First-principles data

DFT-PBEsol predicts that HfSnS₄ in Cmmm ([100] axis strained uniaxially by -1.5%) has a volume of 22 Å³ per atom.